Simulation summary

1. clean W(110), surface W atom (bonded to 10 W, and to Cl and Ti of the adsorbate; 0.1 Å above the adsorbate-free surface's top heavy atom; one of 2 alike) beside the adsorbed product of the step TiCl3* → TiCl2* + Cl* (earlier: TiCl4 dissociates at its bond to Cl), coverage 0.88 per nm²: r2SCAN ΔSCF on r2SCAN+rVV10 geometries (remark: its lab check passed, but had no case like this; the product may have lower forms) binding energy of the W 4f7/2 photoemission line (zero at the Fermi level, calibrated using one measured line) 31.34 eV, ΔBE(W 4f7/2) vs. the substrate peak -0.05 eV, initial-state contribution to the substrate-referenced tungsten 4f7/2 binding-energy shift 0.09 eV, core-hole screening contribution to the W 4f7/2 BE shift relative to the substrate signal -0.14 eV